Simulation summary

According to r2SCAN, Co4Y11Zn9 in Cmmm, orthorhombic has a volume per atom of 21 Å^3/atom.